Simulation summary

Ti3MoW2Ge2Si (Amm2) was studied in DFT-LDA, where its average DOS within approximately ±0.4 eV of the Fermi level equals 0.751 states/eV per atom and its enthalpy of mixing ΔH_mix from the P-62m end members Ti3Mo3Ge2Si and Ti3W3Ge2Si equals -1.263 meV atom⁻¹.